Q: What does PBEsol give for MgSiAsP in I212121, #24?
A: The mean nearest-neighbour (NN) distance of arsenic for a coordination number of 2 is 2.346 Å.